Computed values

r2SCAN+rVV10//rev-vdW-DF2 gives the conversion of adsorbed CH₃OH to adsorbed CH₂OH plus adsorbed hydrogen on Ru(101̄5) covered beforehand by 1.2 DMPD per nm² (1.69 nm² cell, dmpd: 2,4-dimethylpentadienyl) (remark: the same calculation in rev-vdW-DF2 missed its lab check on clean surfaces' barriers; any barrier to entering the layer is left out) an E_TS relative to the gas-phase reactant of -0.53 eV. rev-vdW-DF2 predicts that the reaction Rh(Me-amd)(CO)2* → Rh(Me-amd)(CO)* + CO* on Rh(111) precovered with 11.4 Al per nm² (1.57 nm² cell, Me-amd: N,N'-dimethylacetamidinate) (remark: this method missed its lab check on clean surfaces' barriers; the layer has a lower arrangement that the search missed; the barrier may be far too high, as the path may not begin at the reactant's lowest pose; the surface itself rearranges; the search may have missed a lower arrangement of the layer; only an estimate, as no saddle converged) has an E_TS relative to the gas-phase reactant of -3.23 eV. optB88-vdW//rev-vdW-DF2 predicts that the reaction Co(acac)2* → Co(CH3C(O)CHC(CH2)O)(acac)* + H* on Co/Si-terminated CoSi(100) precovered with 5.1 CH3 per nm² (1.56 nm² cell, acac: acetylacetonate) (remark: the same calculation in rev-vdW-DF2 missed its lab check on clean surfaces' barriers; any barrier to entering the layer is left out) has an E_TS relative to the gas-phase reactant of -0.12 eV. optB88-vdW//rev-vdW-DF2 predicts that the TiSi₂(111) surface reaction SiH₄* → SiH₃* + H* (C54 structure, Si-terminated slab, 15.4 at./nm² of preadsorbed F) (1.36 nm² cell) (remark: the same calculation in rev-vdW-DF2 missed its lab check on clean surfaces' barriers; the layer has a lower arrangement that the search missed; the surface itself rearranges; counts from the reactant's rearranged layer; may include a further rebuilding of the surface; the barrier may be too low, as DFT didn't follow the whole path) has an E_TS relative to the gas-phase reactant of 1.09 eV. rev-vdW-DF2 gives the dissociation of adsorbed CH₃CH₂OH into adsorbed CH₃CHOH and H on CH₂CHCH₂-precovered Mo(110) (2.7 CH₂CHCH₂ per nm²) (1.12 nm² cell) (remark: this method missed its lab check on clean surfaces' barriers; any barrier to entering the layer is left out) an E_TS relative to the gas-phase reactant of 0.00 eV. optB88-vdW//rev-vdW-DF2 gives the conversion of adsorbed HCOOH to adsorbed COOH plus adsorbed hydrogen on Ir(211) covered beforehand by 1.6 hfac per nm² (1.82 nm² cell, hfac: hexafluoroacetylacetonate) (remark: the same calculation in rev-vdW-DF2 missed its lab check on clean surfaces' barriers; the barrier may be too high, as the path starts above the reactants' lowest state; the path may rise further; any barrier to entering the layer is left out; only an estimate, as no saddle converged) an E_TS relative to the gas-phase reactant of -0.92 eV. optB88-vdW//rev-vdW-DF2 predicts that Cl loss from MoO₂Cl₂* to give MoO₂Cl* and Cl* on the Si-terminated (110) facet of Mo₃Si already carrying 14.8 H adatoms per nm² (1.35 nm² cell) (remark: the same calculation in rev-vdW-DF2 missed its lab check on clean surfaces' barriers; the layer rearranges into a higher form than its reference, and a lower one may exist) has an E_TS relative to the gas-phase reactant of -1.75 eV and a ΔE_TS relative to the clean surface (gas-phase reference for both) of 0.89 eV. r2SCAN+rVV10//rev-vdW-DF2 gives the reaction Si3H8* → SiH3SiH2* + SiH3* on Ru/Si-terminated CsCl-type RuSi(110) precovered with 2.1 tmm per nm² (0.97 nm² cell, tmm: trimethylenemethane) (remark: the same calculation in rev-vdW-DF2 missed its lab check on clean surfaces' barriers; the barrier may be far too high, as the path may not begin at the reactant's lowest pose; the layer rearranges into a higher form than its reference, and a lower one may exist) an E_TS relative to the gas-phase reactant of -1.66 eV.